First-principles data

VPd3 in Pm-3m, +2.4% biaxial strain in the (111) plane by r2SCAN+rVV10 (remark: not the ground state) → net magnetic moment μ 0.35 Bohr magnetons per atom
KNa2Au3SbAs in R3m by PBEsol → mean atomic volume 24.5 Å³ per atom
ordered CdS0.5Se0.25Te0.25 in I-4m2, no. 119, under 1.5 GPa by PBEsol → DOS within ~0.2 eV of EF 0.253 states/eV per atom
W3MoSe8 in P-6m2, +2.4% biaxial strain in the (0001) plane by HSE06 → theoretical E_gap 0.95 eV
Sc2TiTe4 in Cmmm by PET-OMat-S (machine-learned potential) → lowest zone-center optical phonon frequency (negative if imaginary) 23.36 1/cm
NiZrSi4 in R-3m, no. 166 by r²SCAN → mean atomic volume 15.6 Å³ per atom
ordered Sr0.8Ca0.2O in I4/m, no. 87 by HSE06 → mean atomic volume 16.5 Å³ per atom
ordered Ga0.5Al0.5As0.5Sb0.5 in R3m, no. 160, +1.5% shear deformation between [11-20] and [0001] by PBEsol (remark: without LO-TO splitting) → top zone-centre optical mode 358 1/cm
TiNbMoAl in P4mm by HSE06 → K0 167 GPa
BiNa2H in I4mm, no. 107 by MS2 → harmonic average of the effective mass of holes over crystal directions 0.224 m0
V2HfCN2 in I4mm, no. 107 by HSE06 → DOS within ~0.2 eV of EF 0.346 states/eV per atom
ReO3-type WO3, biaxially strained by +3.6% in the (111) plane, cell otherwise fixed by r²SCAN (remark: without LO-TO splitting) → top zone-centre optical mode 512 1/cm